DFT results

Within r2SCAN+rVV10, a (0 0 1) slab of SiO2 in Cmc2_1, #36 (remark: may be polar) is found to have a surface energy per unit area of 1.50 J/m2. In the lab, SiO2 (amorphous) shows a mean surface energy of 0.27 J/m² (surface enthalpy).
Within r2SCAN+rVV10, the (100) surface of rock-salt CdTe in Fm-3m is found to have a surface energy per unit area of 0.38 J/m2.
The (011) surface of MnFe2B in Pnma was studied in DFT-PBEsol, where its surface energy per unit area equals 3.33 J/m2.
A (1 1 2) slab of NiTaAs in Pnma, #62 (NSP calculation) was studied in DFT-r2SCAN, where its surface energy per unit area equals 1.32 J/m2.
Within DFT-r2SCAN, a (1 1 0) slab of tetragonal BaC2 is found to have a surface energy per unit area of 0.34 J/m2.
Within DFT-r2SCAN, a (0 1 1) slab of LiLuN4O12 in P1, #1 is found to have a surface energy per unit area of 0.10 J/m2.
Within r2SCAN+rVV10, a (02-21) slab of Cd3Tl2Te4 in P-3m1, #164 is found to have a surface energy per unit area of 0.30 J/m2.
The (023) surface of Ti4BN2 in Cmcm was studied in DFT-r2SCAN, where its surface energy per unit area equals 2.40 J/m2.
A (3 3 1) slab of AlFe3 in Fm-3m, #225 was studied in DFT-r2SCAN, where its surface energy per unit area equals 2.29 J/m2.
A (10-14) slab of Co3MnHfSc in R3m, #160 was studied in r2SCAN+rVV10, where its surface energy per unit area equals 2.54 J/m2.
A (1 1 0) slab of AlTiFe2 in Fm-3m, #225 was studied in DFT-r2SCAN, where its surface energy per unit area equals 2.11 J/m2.
A (10-12) slab of Sn4CrTi in P6_222, #180 was studied in DFT-r2SCAN, where its surface energy per unit area equals 0.91 J/m2.
The (110) surface of Bi2Tc2O7 in Ima2 was studied in DFT-r2SCAN, where its surface energy per unit area equals 1.00 J/m2.
Within DFT-r2SCAN, the (100) surface of ZrMn4Si2 in P42/mnm is found to have a surface energy per unit area of 2.09 J/m2.
Within DFT-r2SCAN, the (111) surface of MnAl3 in Pm-3m is found to have a surface energy per unit area of 0.97 J/m2.
Within DFT-r2SCAN, a (1 1 1) slab of GaIr8Ti3 in P4/mmm, #123 is found to have a surface energy per unit area of 2.85 J/m2.
Within r2SCAN+rVV10, a (1 0 1) slab of Sn2TlSb in Pmmn, #59 is found to have a surface energy per unit area of 0.55 J/m2.
A (10-17) slab of W3Ta4Ti3B8C4N2 in P-6m2, #187 was studied in DFT-r2SCAN, where its surface energy per unit area equals 3.19 J/m2.
Within DFT-r2SCAN, the (114) surface of CrRu4Ga2Al in I4/mmm is found to have a surface energy per unit area of 2.21 J/m2.
Within DFT-r2SCAN, a (2 1 0) slab of cubic perovskite MoBaO3 in Pm-3m, #221 is found to have a surface energy per unit area of 1.47 J/m2.
Within r2SCAN+rVV10, a (1 0 1) slab of MoFeBi2O7 in P4_1, #76 is found to have a surface energy per unit area of 0.78 J/m2.
Within DFT-r2SCAN, a (10-10) slab of Al4Be15O21 in P31m, #157 is found to have a surface energy per unit area of 1.52 J/m2.
A (1 0 0) slab of BeLi2C3 in Pmma, #51 was studied in DFT-r2SCAN, where its surface energy per unit area equals 0.61 J/m2.
A (2 1 0) slab of BeCdSe2 in Pna2_1, #33 was studied in DFT-r2SCAN, where its surface energy per unit area equals 0.39 J/m2.
Within DFT-r2SCAN, a (0 2 1) slab of ZnBeP2 in Cmcm, #63 is found to have a surface energy per unit area of 0.47 J/m2.
Within DFT-r2SCAN, a (1 0 1) slab of Li7SbSe2 in I4/mmm, #139 is found to have a surface energy per unit area of 0.50 J/m2.
Within DFT-r2SCAN, a (1 0 0) slab of Nb8Cr2O7 in I4/mmm, #139 (NSP calculation) is found to have a surface energy per unit area of 1.90 J/m2.
A (01-15) slab of Ta2HfC2 in R-3m, #166 was studied in DFT-r2SCAN, where its surface energy per unit area equals 2.30 J/m2.
A (21-31) slab of CoMn3Si4 in R3, #146 was studied in DFT-r2SCAN, where its surface energy per unit area equals 1.91 J/m2.
Within DFT-r2SCAN, the (10-10) surface of Hf3GeC2 in P63/mmc is found to have a surface energy per unit area of 1.99 J/m2.
A (2 1 0) slab of Be2O7N2 in Pa-3, #205 was studied in DFT-r2SCAN (remark: perhaps lowered by a distortion), where its surface energy per unit area equals 0.18 J/m2.
Within DFT-r2SCAN, the (031) surface of TaW4C5 in Amm2 is found to have a surface energy per unit area of 3.79 J/m2.